We ran PBEsol on HSE06 geometries on a Ni dopant on a Zr site in monoclinic ZrO<sub>2</sub> [P2<sub>1</sub>/c, #14] (charge +1, spin 1/2, about C1 symmetry, nucleus: Zr with 7 O at 2.04 to 2.26 Å, 4.23 Å from the atom with the most spin) (remark: hardly checked against measurements for such a metal; a lower, rearranged state exists; the isotropic part is numerically unsure by about 3 MHz; the isotropic part lacks core polarization) and found that its a<sub>iso</sub>(⁹¹Zr) is -0.17 MHz. When a H interstitial paired with a La dopant on a Zr site in HfZrO<sub>4</sub> [Pc, #7] (polar orthorhombic phase, Hf and Zr in alternate (001) planes, charge -1, spin 1/2, about C1 symmetry, nucleus: Zr with 7 O at 2.08 to 2.21 Å, 3.29 Å from the atom with the most spin) is calculated with PBEsol on HSE06 geometries (remark: hardly checked against measurements for such a metal; this charge is never the stable one; much of the isotropic part may be the PAW potential's error; the isotropic part is numerically unsure by about 3 MHz; the orbital term is left out, and may be large; the isotropic part lacks core polarization), the a<sub>iso</sub>(⁹¹Zr) is 22.2 MHz.